First-principles data

compound & case & functional & remark & result \\
\hline
monoclinic HfO2(-111), initially bare, with 1.5 HF per nm² added & recoil ejection of F from the surface, F atom 0.07 Å below the topmost atom, with 1 F-Hf bond to the surface, recoil along the outward surface normal, 1.31 nm² cell, 0 K & r2SCAN molecular dynamics & not checked against measurements; it probably comes clear as an ion, and the cost of making it neutral is counted & threshold recoil energy 7.83 eV; ratio of the threshold recoil energy to the frozen-atom removal energy 1.08 \\
amorphous In2O3 & O atom (bonded to 4 In; 3.87 Å from the defect) at interstitial H (charge -1; as a hydroxyl; nearest metals In at 2.5 Å, In at 2.7 Å, In at 2.8 Å, In at 2.9 Å and In at 2.9 Å) & LAK on r2SCAN geometries & such values missed their lab check; a learned potential made the glass; it may ionize in a larger cell; metals trap two of the electrons, and in HSE06 such forms are almost never as stable as charge +1; includes a lasting rearrangement of the glass & quadrupole coupling C_Q of ¹⁷O -1.60 MHz \\